First-principles data

enargite-type Cu₃SbS₄, substitutional Ge on the S site (site 3 of 3), 1 in 16 / r²SCAN / ΔE_sub 1.58 eV
Bi3SbS2Te4 in Pm, Ge substituting for Sb, 1 in 4 / PET-MAD-S 1.6+D3(BJ) (machine-learned potential) / ΔE_sub 0.16 eV
Fe3Al4 in I4/mmm, Os substituting for Fe (9-fold site), 1 in 15 / r²SCAN (remark: doubtful: it includes the strain energy of another functional's geometry) / ΔE_sub -0.32 eV
monoclinic Li₂LaYTe₄ (lithium lanthanum yttrium telluride) in No. 10, substitutional Zn on the Li site (site 2 of 2), 1 in 8 / GGA-PBEsol / ΔE_sub 2.15 eV
tetragonal Pt₅AlSi (platinum aluminum silicide) in No. 123, substitutional Ga on the Al site, 1 in 4 / r2SCAN+SOC / ΔE_sub 1.15 eV
Ba2Au4AgZn3 in C222, Sr substituting for Ba, 1 in 6 / r²SCAN / ΔE_sub 0.06 eV
Sc3GaN4 in C2/m, Ge substituting for Ga, 1 in 4 / HSE06 / ΔE_sub 1.81 eV
Ca4Cu in Cc, Li substituting for Cu, 1 in 6 / GGA-PBEsol / ΔE_sub 0.10 eV
6R-tantalum(IV) selenide in No. 160, substitutional Ba on the Ta site (site 2 of 2), 1 in 8 / r2SCAN+D3(BJ) / ΔE_sub 2.45 eV
tetradymite-type Sb₂SeTe₂, substitutional Si on the Te site, 1 in 14 / r2SCAN+D3(BJ) / ΔE_sub 2.03 eV
InAlPSb in Pmc21, Sn substituting for Sb, 1 in 8 / HSE06 (remark: doubtful) / ΔE_sub 1.11 eV
tetragonal ordered Hf₂Ge₀.₅Si₀.₅ in No. 124, substitutional Zr on the Hf site, 1 in 16 / r²SCAN / ΔE_sub -0.09 eV
okayamalite (Ca₂B₂SiO₇), substitutional S on the O site (next to 2 B), 1 in 28 / HSE06 (remark: doubtful: it includes the strain energy of another functional's geometry) / ΔE_sub 6.40 eV
tetragonal Sr-Pt-Ga-Sn compound Sr₂Pt₄Ga₃Sn in No. 115, substitutional Ge on the Sn site, 1 in 4 / GGA-PBEsol / ΔE_sub -0.10 eV
hexagonal Ta₃ZnC₂ (tantalum zinc carbide) in No. 194, substitutional Ti on the Ta site (6-fold site), 1 in 24 / GGA-PBEsol / ΔE_sub -0.75 eV
3C-carborundum, substitutional Au on the Si site, 1 in 27 / GGA-PBEsol / ΔE_sub 5.81 eV
triclinic RbBr₂Cl in No. 2, substitutional Se on the Br site (4-fold site), 1 in 12 / PBEsol+D3(BJ) (remark: doubtful: it includes the strain energy of another functional's geometry) / ΔE_sub 1.63 eV
cubic CsKSiH₆ in No. 216, substitutional Sb on the Si site, 1 in 8 / GGA-PBEsol / ΔE_sub 3.08 eV
rhombohedral indium gallium zinc oxide in No. 160, substitutional As on the Ga site, 1 in 4 / HSE06 (remark: doubtful: it includes the strain energy of another functional's geometry) / ΔE_sub 4.04 eV
high-pressure clinoenstatite (MgSiO3) in C2/c, Pb substituting for Si, 1 in 8 / HSE06 / ΔE_sub 7.79 eV
monoclinic Ta-Nb-Mo compound TaNb₅Mo₆ in No. 12, substitutional Mn on the Nb site (site 3 of 3), 1 in 10 / vdW-DF-C09 (remark: doubtful: it includes the strain energy of another functional's geometry) / ΔE_sub 0.84 eV
hexagonal NaTlO₂ (sodium thallium oxide) in No. 194, substitutional Pb on the Na site, 1 in 8 / SevenNet-0 (machine-learned potential) / ΔE_sub 1.32 eV
hexagonal CaPd₆As₄ (calcium palladium arsenide) in No. 187, substitutional P on the As site (9-fold site), 1 in 12 / PET-OMAD-S (machine-learned potential) / ΔE_sub -0.39 eV
Mo₂GaC MAX phase, substitutional F on the C site, 1 in 8 / r²SCAN / ΔE_sub 0.22 eV
triclinic diniobium pentoxide in No. 2, substitutional Ga on the Nb site, 1 in 8 / GGA-PBEsol (remark: doubtful: it relaxed to a cell whose proportions differ from the given one's by over 8%) / ΔE_sub 7.11 eV
tetragonal Ca₂Ir₂O₇ (calcium iridium oxide) in No. 141, substitutional N on the O site (next to 2 Ir), 1 in 28 / HSE06 / ΔE_sub 1.91 eV
Ba2AgO3 in Immm, Cl substituting for O (next to 2 Ag), 1 in 15 / MACE-MPA-0 (machine-learned potential) / ΔE_sub 0.73 eV
hexagonal La-Ga-Bi compound LaGaBi₂ in No. 191, substitutional Ge on the Bi site (next to 4 Bi and 4 La), 1 in 24 / HSE06 (remark: doubtful) / ΔE_sub 0.81 eV
B6C in R-3m, Ga substituting for C, 1 in 8 / GGA-PBEsol / ΔE_sub 0.36 eV
triclinic W₃CrB₄ (tungsten chromium boride) in No. 1, substitutional Se on the B site (site 4 of 4), 1 in 16 / r²SCAN / ΔE_sub 5.16 eV
orthorhombic AgHg₂BS₄ in No. 31, substitutional Se on the S site (site 3 of 3), 1 in 16 / r²SCAN / ΔE_sub 0.19 eV
AgCu3Al6 in P3m1, Pd substituting for Cu (site 1 of 3), 1 in 12 / GGA-PBEsol (remark: doubtful) / ΔE_sub -1.76 eV